First-principles data

r2SCAN meta-GGA gives tetragonal LaNiRhGaSb (space group P4/nmm, #129) a closest Ni–Ga contact distance of 2.46 angstrom, a closest Ni–Sb contact distance of 2.49 angstrom, a closest Rh–Sb contact distance of 2.63 angstrom and a closest La–Ga contact distance of 3.23 angstrom.
r2SCAN meta-GGA gives ScFeP (space group P21/m) a closest Fe–P contact distance of 2.38 angstrom and a closest Sc–P contact distance of 2.61 angstrom.
r2SCAN+rVV10 gives monoclinic Pb$_{3}$GeBr$_{6}$Cl$_{2}$ (space group C2/m, #12) a closest Ge–Br contact distance of 2.81 angstrom and a closest Pb–Cl contact distance of 2.88 angstrom.
r2SCAN+rVV10 predicts that monoclinic Fr$_{2}$U$_{3}$S$_{6}$ (space group C2/m, #12) has a closest U–S contact distance of 2.78 angstrom and a closest Fr–S contact distance of 3.59 angstrom.
r2SCAN meta-GGA gives orthorhombic Mg$_{5}$Sb$_{4}$ (space group Cmce, #64) a closest Mg–Sb contact distance of 2.90 angstrom.
r2SCAN meta-GGA predicts that K4MgH6 (space group P4/mnc) has a closest Mg–H contact distance of 1.94 angstrom and a closest K–H contact distance of 2.74 angstrom.
r2SCAN meta-GGA gives orthorhombic Ba$_{3}$Mg$_{2}$Zn$_{3}$ (space group Cmcm, #63) a closest Mg–Zn contact distance of 2.83 angstrom and a closest Ba–Zn contact distance of 3.37 angstrom.
r2SCAN meta-GGA gives orthorhombic MgCdPdO$_{4}$ (space group Imma, #74) a closest Pd–O contact distance of 2.01 angstrom, a closest Mg–O contact distance of 2.05 angstrom and a closest Cd–O contact distance of 2.10 angstrom.
r2SCAN meta-GGA gives triclinic LaAu$_{5}$S$_{4}$ (space group P$\bar{1}$, #2) a closest Au–S contact distance of 2.31 angstrom and a closest La–S contact distance of 2.91 angstrom.
r2SCAN+rVV10 predicts that rhombohedral GaBr$_{2}$ (space group R3c, #161) has a closest Ga–Br contact distance of 2.34 angstrom.
r2SCAN+rVV10 gives triclinic C$_{8}$H$_{4}$O$_{8}$Pb$_{2}$ (space group P$\bar{1}$, #2) a closest H–C contact distance of 1.09 angstrom, a closest C–O contact distance of 1.25 angstrom and a closest Pb–O contact distance of 2.47 angstrom.
r2SCAN meta-GGA predicts that L12 NiPt3 (space group Pm-3m) has a closest Ni–Pt contact distance of 2.72 angstrom.